| crystal | system | method | remark | result |
|---|---|---|---|---|
| Mn_4 on unpassivated Si(100) p(2×2) (buckled-dimer reconstruction) | not reacted with the substrate | HSE06+D3(BJ)//r²SCAN+rVV10 | the same calculation in r2SCAN+rVV10 missed its lab check; an atom lies within the surface; the heaped form may be barely stable, or a saddle; its magnetic state differs between methods; the flat form isn't level | energy difference between heaped or upright and flat-lying structures (former minus latter) 0.93 eV |
| second saddle point along the reaction path for Si–O bond rupture by H3PO4 in water-solvated Si(OSiH3)(OH)2-OSiH3 (cluster model for SiO2) | no further explicit waters, etchant at 1 mol/L, associative path; at this point: Si-O breaks | ωB97M-V/SMD//B3LYP-D4 | - | Wiberg bond index (WBI) for the Si-O bond to the departing group 0.21; IAO charge on the central Si atom 1.91 e; leaving O atom charge (IAO) -0.84 e |